Calculations on a sheet of Re2Se2STe with rSCAN yield a DOS within ~0.2 eV of EF of 0.250 states/eV per atom.

With DFT-PBEsol, we obtain for B3 ZnO a density ρ of 5.704 g/cm3, an average nearest-neighbor distance of 1.974 Å, an a-axis length of 4.559 Å and a ⟨dNN⟩ (Zn site, 4-fold coordination) of 1.974 Å. Experiment gives it a = 4.463 Å (zinc blende). Experiment gives ZnO (zincite, P63mc) a density of 5.6 g/cm³ (synthetic).

With AM05, we obtain for Pt [Fm-3m] a DOS within ~0.2 eV of EF of 1.750 states/eV per atom, an average Fermi velocity of 4.404 10⁵ m/s, a second-order elastic constant C11 of 367.8 GPa and a second-order elastic constant C12 of 258.9 GPa. In the lab, Pt (Fm-3m) shows a C11 of 346.7 GPa (single crystal, 300 K) and a C12 of 250.7 GPa (fcc, 298 K).

Calculations on a sheet of AlCl3 (+1% biaxial strain in its plane) with PET-MAD-S 1.6+D3(BJ) (machine-learned potential) (remark: without LO-TO splitting) yield a highest phonon wavenumber at q = 0 (without LO–TO splitting) of 484 cm⁻¹.